First-principles data

Compound & Space group & Case & Theory & Remark & Result \\
\hline
AlH3 adsorbed on Ir(111) & - & - & RPBE//rev-vdW-DF2 & the same calculation in rev-vdW-DF2 missed its lab check on binding energies; a bond is so stretched that an adsorbate may be little more than its pieces & harmonic free energy of adsorption at 10 Pa and 200 °C -2.39 eV; harmonic free energy of adsorption at 10 Pa and 300 °C -2.15 eV; harmonic free energy of adsorption at 10 Pa and 400 °C -1.91 eV \\
2H-WS$_{2}$ & P6$_{3}$/mmc & H interstitial ($\mathrm{H_{i}}$), 2H polytype, at the measured lattice, charge -1, Cs symmetry, local vibrational mode: the highest of 4, mainly a stretch of S-H & GGA-PBEsol & rough, as the stretch pulls hard on its neighbours & harmonic frequency 1120 1/cm \\
PtHg2 & P4/mmm & - & r²SCAN + Boltzmann transport with electron-phonon scattering & this method missed its lab check on Hall coefficients for a constant mean free path; the lattice has imaginary phonons at 295 K in one or more functionals & ordinary R$_{H}$ at 295 K (H ∥ a, low-field limit, negative if electron-like) -1.11 ×10⁻¹⁰ m³/C; initial slope dρ_H/dB of the ordinary Hall resistivity at 295 K for B ∥ c (negative if electron-like) 0.375 ×10⁻¹⁰ m³/C; low-field ordinary Hall constant at 295 K, averaged over field directions (positive if hole-like) -0.613 ×10⁻¹⁰ m³/C; phonon-limited Hall mobility at 295 K from direction-averaged transport coefficients 6.4 cm2/V·s \\
HBr adsorbed on amorphous Si$_{3}$N$_{4}$ (NH$_{2}$: 4.3 nm⁻², NH: 4.3 nm⁻²) & - & 0.86 intact molecules per nm² & r²SCAN+rVV10 in VASP & not checked against measurements; one small patch, and a learned potential made the glass; the surface is metastable, as it has a lower form; at best metastable, as a reacted form is lower in r2SCAN+rVV10 & E$_{ads}$ (negative for stable adsorption) -0.34 eV \\
paratellurite (TeO$_{2}$) & - & Al interstitial ($\mathrm{Al_{i}}$) & DD-RSH-CAM & this charge state isn't settled & shortest Al–O separation, defect charge +3 1.72 Å; shortest Al–O separation, defect charge +1 1.71 Å \\
glassy Ga$_{2}$O$_{3}$ & - & Ga atom (bonded to 5 O; to 4 O without the defect; 2.37 Å from the defect) at interstitial H (charge -1; as a hydroxyl; nearest metals Ga at 2.4 Å, Ga at 2.4 Å, Ga at 2.5 Å, Ga at 2.8 Å and Ga at 3.2 Å) & r²SCAN & not checked against measurements; a learned potential made the glass; metals trap two of the electrons, and in HSE06 such forms are almost never as stable as charge +1; includes a lasting rearrangement of the glass; without the cell's charged background, about 0.2 eV higher per unit of positive charge; with the core hole its sign may differ & Ga 1s binding energy shift without final-state effects, relative to the Ga average in the defect-free film -0.03 eV; initial-state chemical shift of the Ga 1s XPS binding energy from the same atom's defect-free value 0.03 eV \\
Si(111) surface with each topmost Si atom bonded to one H atom & - & etch step (*Si)3SiBr + Br2(g) → (*Si)2SiBr2 + *SiBr (Br2 breaking the Si-Si back bond), in-plane cell area of 1.15 nm² & r²SCAN+rVV10 & not checked against measurements; a ligand bridges two atoms, which the equation doesn't show; other bonds change too & energy of reaction (infinitely separated reactants to product) 1.00 eV \\
atomic H adsorbed on α-cristobalite SiO2(101) with 2.4 OSiMe3 and 2.4 OH per nm² & - & surface coverage 0.61 /nm² & r²SCAN+rVV10 in VASP & not checked against measurements; one of several forms of this termination; at best metastable, as a reacted form is lower in r2SCAN+rVV10 & E$_{ads}$ (negative for stable adsorption) -0.13 eV; binding energy relative to ½ H$_{2}$ (negative = more stable than ½ H$_{2}$) 2.21 eV \\
orthorhombic Pca2₁ ZrO$_{2}$ & - & (001) film, 0% biaxial strain, single domain, axis 1 = long axis, axis 3 ∥ P (fluorite reference) & LDA & not checked against measurements & elastic modulus C11 405 GPa; elastic modulus C22 394 GPa; elastic modulus C33 373 GPa; elastic modulus C23 133 GPa; elastic modulus C13 129 GPa; elastic modulus C12 167 GPa \\
amorphous phase of In-Ga-Zn-O with 1:1:2 cation stoichiometry & - & O atom (of those within 4 Å) whose 1s level changes most at an O vacancy (charge +2) & LAK ΔSCF on r²SCAN geometries & not checked against measurements; a learned potential made the glass; without the cell's charged background, about 0.2 eV higher per unit of positive charge; some sites aren't minima in HSE06; most sites include a lasting rearrangement of the glass & ΔE$_{B}$(O 1s) relative to the O average in the defect-free film (mean of 19 sites) 0.27 eV; O 1s core-level binding energy shift relative to the O average in the defect-free film (minimum over 19 sites) -0.95 eV; shift in O 1s core-electron binding energy (ΔCEBE) from the O average of the film without defects, maximum of 19 sites 1.11 eV; ΔE$_{B}$(O 1s) averaged over the 3 sites with a first coordination shell of 1 Ga and 3 Zn, measured from the mean O value in the film without defects 0.89 eV; mean O 1s core-level binding-energy shift over the 5 sites bonded to 1 In, 1 Ga and 2 Zn (relative to the O mean in the defect-free film) 0.31 eV \\
4H-SiC(0001) slab with every top-layer silicon atom terminated by one hydrogen atom & - & reaction Si-H* + SiMe3(NMe2) → Si-NMe2* + SiHMe3 (SiMe3(NMe2) = (dimethylamino)trimethylsilane), 0.98 nm² surface unit cell, gas-phase pressure of 10 Pa & transition-state theory on ωB97M-V//r²SCAN+rVV10 & r2SCAN+rVV10 missed its lab check on sticking probabilities; on the hexagonally stacked one of this polytype's two terraces; with estimated vibrations & log10[k(250 °C)/s⁻¹] for the adsorbed precursor state reacting -23.2 \\
gaseous tBu-dad & - & name: 1,4-di-tert-butyl-1,4-diazabutadiene & binary-encounter-Bethe (BEB) theory on Hartree-Fock orbitals with an ωB97M-V threshold & - & peak electron-impact total ionization cross section (TICS) 28.2 Å² \\
shorted metal-ferroelectric-metal structure of Pca2_1 Hf$_{0.5}$Zr$_{0.5}$O$_{2}$(111) with Ru(0001) as top and bottom electrodes & - & 6 cation planes thick, ordered alloy, at -2% biaxial strain, hcp Ru strained to fit the film, abrupt single-domain model, polarization counted from cubic fluorite, at the interface that the polarization points toward & r²SCAN+rVV10 & not checked against measurements & number of contacts from film O to electrode Ru, normalized by interface area 6.9 per nm²; smallest interatomic separation between film-side O and electrode-side Ru 2.04 Å; average O(film)–Ru(electrode) contact distance 2.10 Å; number of contacts from film Zr to electrode Ru, normalized by interface area 18.4 per nm²; smallest interatomic separation between film-side Zr and electrode-side Ru 2.96 Å; average Zr(film)–Ru(electrode) contact distance 3.41 Å \\
electron-impact fragmentation of CF$_{3}$SO$_{3}$H gas into the cation CF$_{2}$SO$_{2}$OH⁺ and the atomic anion F⁻ & - & parent molecule: trifluoromethanesulfonic acid & r²SCAN-D4//ωB97X-D3(BJ) & not checked against measurements & thermodynamic energy threshold E$_{thr}$ at 0 K 10.81 eV \\
ScHCl & R$\bar{3}$m & cell and coordinates from the r²SCAN meta-GGA & r²SCAN + Boltzmann transport with a constant mean free path & not checked against measurements; without dispersion, so weakly bound layers or chains may lie too far apart & orbital magnetoresistance with the field perpendicular to the current (three-axis average, field × mean free path = 100 T nm) 1.0 %; orbital magnetoresistance with the field perpendicular to the current (three-axis average, field × mean free path = 1000 T nm) 60 %; orbital Δρ/ρ (B ∥ I, three-axis average, Bℓ = 100 T nm) 0.21 %; orbital Δρ/ρ (B ∥ I, three-axis average, Bℓ = 1000 T nm) 1.5 % \\
InGaZnO$_{4}$ & P2/m & vacancy–vacancy complex ($\mathrm{Vac_{O}}$–$\mathrm{Vac_{In}}$), in the cation-ordered cell, at the In site with 6 O nearest neighbours (average bond 2.19 Å) and the O site with 3 In and 1 Zn nearest neighbours (average bond 2.12 Å), spin moment 1 μB for charge 0 and 0 μB for charge -1 & DD-r²SCAN & such values missed their lab check & structural relaxation energy of the q = 0 state from the atomic positions of the q = -1 state 1.18 eV; Huang–Rhys factor for lattice relaxation after the charge-state change -1 → 0, evaluated in charge state 0 36; effective harmonic phonon energy of the q = 0 potential energy curve in the 0/-1 configuration coordinate diagram 28 meV; structural relaxation energy of the q = -1 state from the atomic positions of the q = 0 state 1.29 eV; Huang–Rhys factor for lattice relaxation after the charge-state change 0 → -1, evaluated in charge state -1 35; effective harmonic phonon energy of the q = -1 potential energy curve in the 0/-1 configuration coordinate diagram 33 meV \\